Calculated properties

According to r²SCAN with spin–orbit coupling, Ti2V2Zn (I4/mmm) has a magnetic anisotropy constant of 0.023 MJ/m³ and a magnetic anisotropy energy of 0.0054 meV per magnetic atom. At the r²SCAN with spin–orbit coupling level, monoclinic Mo-Ni-Rh compound MoNi2Rh2 (C2/m, #12) shows a magnetic anisotropy constant of 0.0032 MJ/m³ and a magnetic anisotropy energy of 0.0004 meV per magnetic atom.